DFT results

Compound & Symmetry & Functional & Formation energy from the elements [eV/atom] \\
\hline
orthorhombic K2CoFeO4 & No. 17 & r2SCAN+U & -1.61 \\